{"compound": "AgAuSe2", "space_group": "P21/c", "method": "DFT (r2SCAN)", "unscreened plasma energy of free electrons [eV]": 2.10, "least unscreened plasma energy over polarisations [eV]": 1.22, "lowest plasmon [eV]": 12.43, "sunlight absorbed by an opaque piece [%]": 54, "daylight through a 10 nm film [%]": 36, "width of hyperbolic range [eV]": 0.28}
{"compound": "Hf3Pd", "space_group": "P4/mmm", "method": "DFT (r2SCAN)", "unscreened plasma energy of free electrons [eV]": 3.96, "least unscreened plasma energy over polarisations [eV]": 3.80, "lowest plasmon [eV]": 15.58, "plasmonic quality −ε1/ε2 at 633 nm": 0.31, "sunlight absorbed by an opaque piece [%]": 38, "daylight through a 10 nm film [%]": 21}